Calculated properties

TaNi2P2 [P-3m1], (10-11) surface, 13.8 Å film by r2SCAN meta-GGA -> density of states within about 0.2 eV of the Fermi level 0.556 states/eV per atom
Hf2MoPt [P4/mmm], neutral Pt vacancy, 32-atom cell by DFT (PBEsol) -> density of states within about 0.4 eV of the Fermi level 0.693 states/eV per atom
ZrCuGa [P6̄m2], Ga(Zr)× center (site 2 of 2), 36-atom host supercell, chemical potentials taken from the elemental phases by HSE06 hybrid DFT (remark: doubtful: it includes the strain energy of another functional's geometry) -> formation energy 2.1 eV
SrCu₄Sn₂ [I4/mcm], Ba(Sr) center, on 1 of 4 sublattice sites by DFT (PBEsol) -> lattice constant a 8.114 Å, lattice constant c 7.756 Å, mean distance from the doped site to its 18 nearest neighbours 3.489 Å, change in volume per atom 1.019 %